Ge(SO4)2·2H2O in P21/c by r2SCAN+rVV10 → effective mass of electrons at an angle of 4° to the normal of the ab plane 0.69 mₑ, conduction-band effective mass at 4° from the a axis 0.90 mₑ, electron effective mass along b 1.1 mₑ
FeRhIrGa in F-43m by r2SCAN meta-GGA → first-neighbor distance r(Fe–Ir) 2.60 Å, first-neighbor distance r(Fe–Rh) 2.60 Å, first-neighbor distance r(Rh–Ga) 2.60 Å
Li6UTi2N6 in P-31m by r2SCAN meta-GGA → U 6d orbital occupancy per atom 2.0, U 6d-band center vs. E_F (occupied states) -5.03 eV, U 5f orbital occupancy per atom 2.8, U 5f-band center vs. E_F (occupied states) -2.30 eV, Ti 3d orbital occupancy per atom 2.3, Ti 3d-band center vs. E_F (occupied states) -3.74 eV
RbNbBr3Cl3 in R3m by r2SCAN+rVV10 → first-neighbor distance r(Nb–Cl) 2.37 Å, first-neighbor distance r(Nb–Br) 2.52 Å, first-neighbor distance r(Rb–Cl) 3.56 Å